Computed values

RhMo$_{2}$C in #194 was studied in HSE, where its density of states within about 0.2 eV of the Fermi level equals 0.569 states/eV per atom.

Within DFT-LDA, Ru2Ni in P-3m1 (+0.8% biaxial strain in the (0001) plane) is found to have a density of states within about 0.2 eV of the Fermi level of 1.419 states/eV per atom and a mean Fermi velocity of 3.580 10⁵ m/s.

Within MS-B86bl, CuNiCaSi$_{2}$ in #119 is found to have a density of states within about 0.2 eV of the Fermi level of 0.481 states/eV per atom.

RhIrMnHf in #216 was studied in r²SCAN, where its density of states within about 0.2 eV of the Fermi level equals 0.297 states/eV per atom, its mean Fermi velocity equals 4.129 10⁵ m/s, its spin polarisation near the Fermi level equals 45.41 % and its largest spin moment on one atom equals 4.162 μB.

Within r²SCAN, Au$_{3}$Ca$_{2}$ in #164 is found to have a density of states within about 0.2 eV of the Fermi level of 0.295 states/eV per atom, a Drude plasma energy (mean over directions) of 4.178 eV, a Drude plasma energy (in the basal plane) of 3.955 eV, a Drude plasma energy (along c) of 4.592 eV, a resistivity times mean free path, ρλ (mean over directions) of 21.20 10⁻¹⁶ Ω m² and a resistivity times mean free path, ρλ (in the basal plane) of 23.75 10⁻¹⁶ Ω m².

Zr$_{3}$YN$_{4}$ in #221 was studied in HSEsol, where its density of states within about 0.2 eV of the Fermi level equals 0.225 states/eV per atom.

beta-WB in Cmcm was studied in optB88-vdW, where its density of states within about 0.2 eV of the Fermi level equals 0.407 states/eV per atom and its mean Fermi velocity equals 6.524 10⁵ m/s.

Within GGA-PBEsol, SnN in P-62m is found to have a density of states within about 0.2 eV of the Fermi level of 0.141 states/eV per atom.